First-principles data

Task: estimate the HSE result for a neutral missing Bi atom (v_Bi) (site 2 of 2) in dibismuth triselenide [P-1] (30-atom supercell, Bi-rich conditions) (remark: doubtful: it includes the strain energy of another functional's geometry).
Answer: formation energy 4.48 eV

Task: estimate the GGA-PBEsol result for a neutral Ta antisite on the Co site (Ta_Co) in a sheet of PdCo2Ta4Se12 (38-atom supercell, referenced to the pure elements) (remark: doubtful).
Answer: formation energy 0.36 eV

Task: estimate the GGA-PBEsol result for a neutral missing Ba atom (v_Ba) in BaScAuSe3 [P21/m] (24-atom supercell, referenced to the pure elements).
Answer: formation energy 5.01 eV

Task: estimate the r²SCAN result for a neutral missing Ag atom (v_Ag) in Au3Ag2In [Pmmn] (24-atom supercell, referenced to the pure elements).
Answer: formation energy 0.45 eV

Q: What does r²SCAN give for a neutral Se vacancy (next to 2 Te) in BaTeSe [Imm2] (36-atom cell, from the pure elements)?
A: The formation energy is 1.11 eV.

Task: estimate the MACE-MPA-0 (machine-learned potential) result for a neutral missing Mo atom (v_Mo) (site 2 of 3) in WMo3N2 [P-4m2] (24-atom supercell, referenced to the pure elements).
Answer: formation energy 1.17 eV

Q: What does r²SCAN give for a neutral Ni vacancy (site 1 of 3) in VNi7 [P-6m2] (24-atom cell, Ni-rich) (remark: doubtful: the cells may be in different spin or electronic states, so their differences needn't come from the stated change)?
A: The formation energy is 1.30 eV.

Q: What does r²SCAN give for a neutral missing Hf atom (v_Hf) (16-fold site) in Hf3Pd2Al7 [C2/m] (36-atom supercell, referenced to the pure elements)?
A: The formation energy is 3.56 eV.

Task: estimate the r2SCAN+D3(BJ)-ATM result for a neutral missing O atom (v_O) (next to 1 In and 2 Sc) in Sc2IrInO8 [Cmmm] (24-atom supercell, referenced to the pure elements).
Answer: formation energy 1.26 eV

Q: What does HSE give for neutral interstitial Sr (Sr_i) in SrCa8Pd6 [R-3] (30-atom supercell, referenced to the pure elements) (remark: doubtful: it includes the strain energy of another functional's geometry)?
A: The formation energy is 0.71 eV.

Q: What does MACE-MPA-0 (machine-learned potential) give for a neutral Hf antisite on the Ni site (Hf_Ni) in HfNiGe2 [P4/nmm] (32-atom supercell, referenced to the pure elements)?
A: The formation energy is 1.36 eV.

Task: estimate the r²SCAN result for a neutral missing Se atom (v_Se) (site 3 of 3) in Cd3ZnSSe3 [Pm] (32-atom supercell, referenced to the pure elements).
Answer: formation energy 2.48 eV